ordered CdS0.25Se0.5Te0.25 (P-4m2) by hybrid DFT (HSE06) -> unit-cell parameter a 4.386 angstrom, lattice parameter c 12.29 angstrom, ρ 5.387 g/cm3, mean nearest-neighbor separation 2.653 angstrom, minimum distance from Cd to its nearest neighbors 2.583 angstrom, longest Cd–neighbour distance in the first coordination sphere 2.803 angstrom
Ba2PtO2F2 (I4/mmm), -1.2% isotropic strain within the (110) plane by DFT (r2SCAN) -> unit-cell parameter a 4.143 angstrom, lattice parameter c 13.98 angstrom, ρ 7.471 g/cm3, mean nearest-neighbor separation 2.381 angstrom, minimum distance from Ba to its nearest neighbors 2.614 angstrom, longest Ba–neighbour distance in the first coordination sphere 2.812 angstrom